Computed values

Formula & Space group & Functional & Result \\
\hline
YNiBN & P4/nmm & r²SCAN & ωp 4.28 eV; rms Fermi velocity ⟨v_F²⟩^(1/2) 4.95 ×10⁵ m/s; ρλ 13.9 ×10⁻¹⁶ Ω m²; lowest free-carrier plasma energy 4.23 eV; Drude plasma energy (maximum over directions) 4.37 eV; resistivity–mean free path product along the best axis 13.5 ×10⁻¹⁶ Ω m² \\
TaW5 & #12 & r²SCAN & ωp 6.25 eV; rms Fermi velocity ⟨v_F²⟩^(1/2) 8.44 ×10⁵ m/s; ρλ 11.6 ×10⁻¹⁶ Ω m²; lowest free-carrier plasma energy 6.14 eV; Drude plasma energy (maximum over directions) 6.35 eV; resistivity–mean free path product along the best axis 11.2 ×10⁻¹⁶ Ω m² \\
Rh3CuGa2 & #164 & r²SCAN & ωp 5.43 eV; rms Fermi velocity ⟨v_F²⟩^(1/2) 5.79 ×10⁵ m/s; ρλ 10.5 ×10⁻¹⁶ Ω m²; lowest free-carrier plasma energy 4.56 eV; Drude plasma energy (maximum over directions) 5.81 eV; resistivity–mean free path product along the best axis 9.54 ×10⁻¹⁶ Ω m² \\
CaNbPd6 & #123 & r²SCAN & ωp 3.35 eV; rms Fermi velocity ⟨v_F²⟩^(1/2) 5.85 ×10⁵ m/s; ρλ 27.2 ×10⁻¹⁶ Ω m²; lowest free-carrier plasma energy 2.64 eV; Drude plasma energy (maximum over directions) 3.65 eV; resistivity–mean free path product along the best axis 22.0 ×10⁻¹⁶ Ω m² \\
MnNiPdGa & #216 & r²SCAN & ωp 6.82 eV; rms Fermi velocity ⟨v_F²⟩^(1/2) 6.46 ×10⁵ m/s; ρλ 7.67 ×10⁻¹⁶ Ω m²; spin polarisation of the current 45 % \\
SrCa2Au2 & P4/mbm & r²SCAN & ωp 3.35 eV; rms Fermi velocity ⟨v_F²⟩^(1/2) 4.02 ×10⁵ m/s; ρλ 19.1 ×10⁻¹⁶ Ω m²; lowest free-carrier plasma energy 2.97 eV; Drude plasma energy (maximum over directions) 4.00 eV; resistivity–mean free path product along the best axis 14.3 ×10⁻¹⁶ Ω m² \\
CaPd6Bi6 & Immm & r²SCAN & ωp 3.99 eV; rms Fermi velocity ⟨v_F²⟩^(1/2) 5.09 ×10⁵ m/s; ρλ 17.7 ×10⁻¹⁶ Ω m²; lowest free-carrier plasma energy 3.70 eV; Drude plasma energy (maximum over directions) 4.35 eV; resistivity–mean free path product along the best axis 17.3 ×10⁻¹⁶ Ω m² \\
La2Au6Al3 & #167 & r²SCAN & ωp 2.43 eV; rms Fermi velocity ⟨v_F²⟩^(1/2) 3.06 ×10⁵ m/s; ρλ 28.1 ×10⁻¹⁶ Ω m²; lowest free-carrier plasma energy 2.26 eV; Drude plasma energy (maximum over directions) 2.76 eV; resistivity–mean free path product along the best axis 23.3 ×10⁻¹⁶ Ω m² \\
YMgZnIn & #216 & r²SCAN & ωp 4.21 eV; rms Fermi velocity ⟨v_F²⟩^(1/2) 7.78 ×10⁵ m/s; ρλ 22.6 ×10⁻¹⁶ Ω m² \\
Zr2Pt2Bi & P4/mbm & r²SCAN & ωp 4.32 eV; rms Fermi velocity ⟨v_F²⟩^(1/2) 5.29 ×10⁵ m/s; ρλ 14.7 ×10⁻¹⁶ Ω m²; lowest free-carrier plasma energy 3.71 eV; Drude plasma energy (maximum over directions) 5.33 eV; resistivity–mean free path product along the best axis 10.7 ×10⁻¹⁶ Ω m² \\
Pd8CuBi2 & #12 & r²SCAN & ωp 4.40 eV; rms Fermi velocity ⟨v_F²⟩^(1/2) 5.12 ×10⁵ m/s; ρλ 13.9 ×10⁻¹⁶ Ω m²; lowest free-carrier plasma energy 4.00 eV; Drude plasma energy (maximum over directions) 4.67 eV; resistivity–mean free path product along the best axis 12.9 ×10⁻¹⁶ Ω m² \\
Mg3ZrIn4 & #139 & r²SCAN & ωp 4.65 eV; rms Fermi velocity ⟨v_F²⟩^(1/2) 6.78 ×10⁵ m/s; ρλ 16.9 ×10⁻¹⁶ Ω m²; lowest free-carrier plasma energy 4.55 eV; Drude plasma energy (maximum over directions) 4.85 eV; resistivity–mean free path product along the best axis 14.6 ×10⁻¹⁶ Ω m² \\
TiRhPdZn & I-4m2 & r²SCAN & ωp 4.45 eV; rms Fermi velocity ⟨v_F²⟩^(1/2) 5.60 ×10⁵ m/s; ρλ 14.2 ×10⁻¹⁶ Ω m²; lowest free-carrier plasma energy 2.19 eV; Drude plasma energy (maximum over directions) 7.06 eV; resistivity–mean free path product along the best axis 5.71 ×10⁻¹⁶ Ω m² \\
Mg2Pt3Ga & #166 & r²SCAN & ωp 4.13 eV; rms Fermi velocity ⟨v_F²⟩^(1/2) 6.80 ×10⁵ m/s; ρλ 20.0 ×10⁻¹⁶ Ω m²; lowest free-carrier plasma energy 3.43 eV; Drude plasma energy (maximum over directions) 5.27 eV; resistivity–mean free path product along the best axis 12.7 ×10⁻¹⁶ Ω m² \\
ErIrGa & #62 & r²SCAN & ωp 3.67 eV; rms Fermi velocity ⟨v_F²⟩^(1/2) 4.34 ×10⁵ m/s; ρλ 16.8 ×10⁻¹⁶ Ω m²; lowest free-carrier plasma energy 2.19 eV; Drude plasma energy (maximum over directions) 4.75 eV; resistivity–mean free path product along the best axis 10.5 ×10⁻¹⁶ Ω m² \\
Zr3IrGa5 & P-62m & r²SCAN & ωp 3.22 eV; rms Fermi velocity ⟨v_F²⟩^(1/2) 4.61 ×10⁵ m/s; ρλ 23.1 ×10⁻¹⁶ Ω m²; lowest free-carrier plasma energy 2.94 eV; Drude plasma energy (maximum over directions) 3.71 eV; resistivity–mean free path product along the best axis 14.4 ×10⁻¹⁶ Ω m² \\
ScHf2Pt9 & #123 & r²SCAN & ωp 3.27 eV; rms Fermi velocity ⟨v_F²⟩^(1/2) 4.55 ×10⁵ m/s; ρλ 24.8 ×10⁻¹⁶ Ω m²; lowest free-carrier plasma energy 3.12 eV; Drude plasma energy (maximum over directions) 3.34 eV; resistivity–mean free path product along the best axis 24.5 ×10⁻¹⁶ Ω m² \\
Sc4AsTe2Se & #10 & r²SCAN & ωp 3.18 eV; rms Fermi velocity ⟨v_F²⟩^(1/2) 4.30 ×10⁵ m/s; ρλ 22.2 ×10⁻¹⁶ Ω m²; lowest free-carrier plasma energy 2.26 eV; Drude plasma energy (maximum over directions) 3.65 eV; resistivity–mean free path product along the best axis 17.3 ×10⁻¹⁶ Ω m² \\
LaScPt2Sn2 & P-3m1 & r²SCAN & ωp 3.97 eV; rms Fermi velocity ⟨v_F²⟩^(1/2) 6.59 ×10⁵ m/s; ρλ 21.8 ×10⁻¹⁶ Ω m²; lowest free-carrier plasma energy 3.57 eV; Drude plasma energy (maximum over directions) 4.15 eV; resistivity–mean free path product along the best axis 21.3 ×10⁻¹⁶ Ω m² \\
MgZn2Ga & #123 & r²SCAN & ωp 9.95 eV; rms Fermi velocity ⟨v_F²⟩^(1/2) 14.4 ×10⁵ m/s; ρλ 7.39 ×10⁻¹⁶ Ω m²; lowest free-carrier plasma energy 9.77 eV; Drude plasma energy (maximum over directions) 10.29 eV; resistivity–mean free path product along the best axis 6.90 ×10⁻¹⁶ Ω m² \\
Ti4VGa3 & I4/mcm & r²SCAN & ωp 1.91 eV; rms Fermi velocity ⟨v_F²⟩^(1/2) 2.29 ×10⁵ m/s; ρλ 32.7 ×10⁻¹⁶ Ω m²; lowest free-carrier plasma energy 1.44 eV; Drude plasma energy (maximum over directions) 2.61 eV; resistivity–mean free path product along the best axis 18.3 ×10⁻¹⁶ Ω m² \\
BaAg6As2 & #123 & r²SCAN & ωp 4.36 eV; rms Fermi velocity ⟨v_F²⟩^(1/2) 7.92 ×10⁵ m/s; ρλ 22.0 ×10⁻¹⁶ Ω m²; lowest free-carrier plasma energy 3.90 eV; Drude plasma energy (maximum over directions) 5.17 eV; resistivity–mean free path product along the best axis 16.9 ×10⁻¹⁶ Ω m² \\
Pt2Al & #62 & r²SCAN & ωp 4.17 eV; rms Fermi velocity ⟨v_F²⟩^(1/2) 5.14 ×10⁵ m/s; ρλ 15.8 ×10⁻¹⁶ Ω m²; lowest free-carrier plasma energy 3.30 eV; Drude plasma energy (maximum over directions) 4.89 eV; resistivity–mean free path product along the best axis 12.6 ×10⁻¹⁶ Ω m² \\
CoNi2Cu & R-3m & r²SCAN & ωp 7.07 eV; rms Fermi velocity ⟨v_F²⟩^(1/2) 5.01 ×10⁵ m/s; ρλ 5.96 ×10⁻¹⁶ Ω m²; lowest free-carrier plasma energy 6.20 eV; Drude plasma energy (maximum over directions) 7.46 eV; resistivity–mean free path product along the best axis 4.98 ×10⁻¹⁶ Ω m² \\
Ba2Sr7 & #164 & r²SCAN & ωp 1.64 eV; rms Fermi velocity ⟨v_F²⟩^(1/2) 3.13 ×10⁵ m/s; ρλ 62.8 ×10⁻¹⁶ Ω m²; lowest free-carrier plasma energy 1.62 eV; Drude plasma energy (maximum over directions) 1.68 eV; resistivity–mean free path product along the best axis 62.3 ×10⁻¹⁶ Ω m² \\
half-Heusler MgAuSn & - & r²SCAN & ωp 6.90 eV; rms Fermi velocity ⟨v_F²⟩^(1/2) 11.0 ×10⁵ m/s; ρλ 11.9 ×10⁻¹⁶ Ω m² \\
HfTi2Pd & #99 & r²SCAN & ωp 4.06 eV; rms Fermi velocity ⟨v_F²⟩^(1/2) 3.49 ×10⁵ m/s; ρλ 10.9 ×10⁻¹⁶ Ω m²; lowest free-carrier plasma energy 2.80 eV; Drude plasma energy (maximum over directions) 4.56 eV; resistivity–mean free path product along the best axis 8.71 ×10⁻¹⁶ Ω m² \\
Sc3Pt5 & #65 & r²SCAN & ωp 3.89 eV; rms Fermi velocity ⟨v_F²⟩^(1/2) 4.70 ×10⁵ m/s; ρλ 16.3 ×10⁻¹⁶ Ω m²; lowest free-carrier plasma energy 3.08 eV; Drude plasma energy (maximum over directions) 4.46 eV; resistivity–mean free path product along the best axis 13.0 ×10⁻¹⁶ Ω m² \\
Ni3InSn5 & #12 & r²SCAN & ωp 4.66 eV; rms Fermi velocity ⟨v_F²⟩^(1/2) 8.04 ×10⁵ m/s; ρλ 19.3 ×10⁻¹⁶ Ω m²; lowest free-carrier plasma energy 4.05 eV; Drude plasma energy (maximum over directions) 5.54 eV; resistivity–mean free path product along the best axis 14.3 ×10⁻¹⁶ Ω m² \\
BaAg4Sn6 & #187 & r²SCAN & ωp 4.48 eV; rms Fermi velocity ⟨v_F²⟩^(1/2) 7.22 ×10⁵ m/s; ρλ 18.9 ×10⁻¹⁶ Ω m²; lowest free-carrier plasma energy 4.32 eV; Drude plasma energy (maximum over directions) 4.80 eV; resistivity–mean free path product along the best axis 16.0 ×10⁻¹⁶ Ω m² \\
Sb2Se & #10 & r²SCAN+rVV10 & ωp 6.91 eV; rms Fermi velocity ⟨v_F²⟩^(1/2) 12.1 ×10⁵ m/s; ρλ 12.9 ×10⁻¹⁶ Ω m²; lowest free-carrier plasma energy 6.28 eV; Drude plasma energy (maximum over directions) 7.21 eV; resistivity–mean free path product along the best axis 11.8 ×10⁻¹⁶ Ω m² \\
CuMnO3F & #12 & r²SCAN+U & ωp 0.72 eV; rms Fermi velocity ⟨v_F²⟩^(1/2) 1.35 ×10⁵ m/s; ρλ 159 ×10⁻¹⁶ Ω m²; lowest free-carrier plasma energy 0.59 eV; Drude plasma energy (maximum over directions) 0.92 eV; resistivity–mean free path product along the best axis 110 ×10⁻¹⁶ Ω m² \\